Q: What does r²SCAN give for the SnGa₂AuSr(1 0 0) surface (Imm2) (4.4 Å film)?
A: The work function is 3.94 eV.

Task: estimate the OFR2 result for a neutral B interstitial in Sc2Co3Al (R-3m) (24-atom cell).
Answer: electronic DOS in a window of about ±0.4 eV centered on the Fermi energy 0.927 states/eV per atom

Task: estimate the PBEsol result for the SrBaSi(1 1 0) surface (F4̄3m) (10.9 Å film).
Answer: IP 2.63 eV

Task: estimate the r²SCAN result for a neutral O interstitial in Cs2Ag2ZrS3Se (P1) (36-atom cell).
Answer: maximum host-atom displacement 0.553 Å

Task: estimate the r²SCAN result for the AlCs₆Sb₃(0 1 0) surface (P2₁/m) (6.4 Å film).
Answer: average nearest-neighbour interatomic distance 3.270 Å, film thickness t from the outermost nuclear positions 4.374 Å and shortest nearest-neighbor distance 2.614 Å

Task: estimate the r²SCAN result for the Vac_Hf× defect (site 2 of 2) in ZrHf₄C₅ (I4/mmm) (50-atom cell).
Answer: electronic DOS in a window of about ±0.4 eV centered on the Fermi energy 0.212 states/eV per atom

Task: estimate the r²SCAN result for the Te_Br defect in Li₂ClBr (P4̄m2) (1 in 8).
Answer: a-axis length 3.994 Å, c-axis lattice parameter 5.740 Å, mean dopant–neighbour distance over the 4 closest atoms 2.746 Å and lattice volume change on a per-atom basis 2.085 %

Task: estimate the PBEsol result for the Vac_Ag× defect in CoAgRb₂Cl₆ (Fm3̄m) (40-atom cell) (remark: doubtful).
Answer: total spin magnetic moment of the cell 1 Bohr magnetons

Task: estimate the r²SCAN result for the PtRh(1 1 0) surface (I4₁/amd) (8.2 Å film).
Answer: electronic DOS in a window of about ±0.2 eV centered on the Fermi energy 1.866 states/eV per atom

Task: estimate the r2SCAN+rVV10 result for the (10-10) surface of MoNi5 (P-62m) (15.1 Å film).
Answer: electronic DOS in a window of about ±0.2 eV centered on the Fermi energy 1.127 states/eV per atom

Q: What does r2SCAN+rVV10 give for the Cuᵢ× defect in Cr₂MgTe₄ (Fd3̄m) (28-atom cell, from the pure elements) (remark: doubtful: it includes the strain energy of another functional's geometry)?
A: The formation energy is 0.77 eV.

Task: estimate the PBEsol result for the Vac_Mg× defect (next to 4 Mg and 4 Zr) in RhZrMg₂ (F4̄3m) (32-atom cell, from the pure elements) (remark: doubtful: a reported test of magnetic order or of stability may not show what is said of it).
Answer: formation energy -1.18 eV

Q: What does SOGGA give for the AuSrP(1 0 0) surface (Immm) (6.4 Å film) (remark: doubtful: it includes the strain energy of another functional's geometry)?
A: The γ_surf is 1.03 J/m².

Q: What does r²SCAN give for the Va_Hf× defect (site 1 of 2) in TaHfVC₃ (P3m1) (48-atom cell)?
A: The average outward movement of the atoms coordinating the defect site is 0.038 Å and the maximum host-atom displacement is 0.188 Å.

Task: estimate the BEEF-vdW result for a 2D sheet of VMoS₃Se (Pm) (2 layers).
Answer: calculated bandgap 0.00 eV

Task: estimate the HSEsol result for a slab model of the (100) surface of Zr₂Ge (about 8 Å thick, with Sb for the outermost Ge).
Answer: electronic DOS in a window of about ±0.2 eV centered on the Fermi energy 0.794 states/eV per atom

Task: estimate the r²SCAN result for the Sn₂Ga₃CoSc₃(101̄0) surface (P6̄2m) (6.0 Å film).
Answer: electronic DOS in a window of about ±0.2 eV centered on the Fermi energy 0.640 states/eV per atom

Q: What does DD-r2SCANH give for the Hᵢ× defect in TiSc₂SrO₆ (Pmn2₁) (40-atom cell)?
A: The calculated HOMO-LUMO gap is 2.972 eV, the total spin magnetic moment of the cell is 1 Bohr magnetons and the max. atomic spin moment ms is 0.726 Bohr magnetons.

Task: estimate the r²SCAN result for Mo substituting for V in V2W (Fd-3m) (1 in 16).
Answer: substitutional energy 0.57 eV

Task: estimate the HISS result for Sr3Ta2TiO9 (P-3m1).
Answer: electronic DOS in a window of about ±0.4 eV centered on the Fermi energy 0.201 states/eV per atom

Q: What does LAK give for Co₂N (dicobalt nitride) (Pnnm)?
A: The calculated bandgap is 0.00 eV.

Task: estimate the HSE06 result for InAlSc₄N₆ (Cmmm).
Answer: ρ 5.066 g/cc, average nearest-neighbour interatomic distance 2.163 Å, a-axis length 4.468 Å, unit cell dimension b 13.34 Å, c-axis lattice parameter 4.462 Å and average distance from In to its 6 nearest neighbors 2.254 Å

Q: What does PBEsol give for Sn₄S₇O (R3m)?
A: The isotropic shear modulus μ (Hill approximation) is 29.95 GPa, the polycrystalline Young's modulus (Hill) is 74.06 GPa, the highest Γ-point phonon frequency of the simulation cell is 400.9 1/cm, the energy relative to the composition-weighted average of SnS₂ and SnO₂ in their Fd3̄m forms is 20.25 meV atom⁻¹, the ν (Hill average) is 0.236 and the polycrystalline longitudinal sound velocity is 4.390 km/s.

Q: What does HSE06 give for the W_Ta defect (site 2 of 2) in Ta₃BaK₂O₉ (P3̄m1) (1 in 6)?
A: The electronic DOS in a window of about ±0.4 eV centered on the Fermi energy is 0.139 states/eV per atom.